Calculated properties

Calculations on Ir incorporated on the Si sublattice (site 5 of 5) in silicon carbide (space group P3m1) (1 out of 20) with r²SCAN (remark: doubtful: the moment doesn't fit the electron count, so bands are partly filled on this k-mesh) yield a M_tot per cell of 0.501 μ_B and a maximum local spin moment of 0.214 μ_B.

With GGA-PBEsol, we obtain for P substituting for O (next to 1 Hf and 2 Ti) in HfTi2GeO8 (space group Immm) (1 in 32) a M_tot per cell of 1 μ_B and a maximum local spin moment of 0.433 μ_B.

With WC, we obtain for rhombohedral bismuth ferrite a calculated max. energy gap near EF of 0.837 eV and a calculated energy gap between occupied and unoccupied states of 0.837 eV.

With PET-OMat-S (machine-learned potential), we obtain for a neutral vacant Zr site (15-fold site) in MgZr3N (space group Cmcm) (30-atom host supercell, chemical potentials taken from the elemental phases) a defect formation enthalpy ΔHf of 2.92 eV.